Quantum ESPRESSO (PBE, charged gate) run on F|Ge2|CH3 at −2.5% strain with 12×10¹² holes per cm² finished: gate voltage = -3.45 V, SiO₂-equivalent thickness of the total gate capacitance = 1.79 nm
VASP (PBE, rigid bands) run on H|Si1Ge1|Br at −1.5% strain with 25×10¹² electrons per cm² finished: gate voltage = 3.24 V, SiO₂-equivalent thickness of the total gate capacitance = 1.65 nm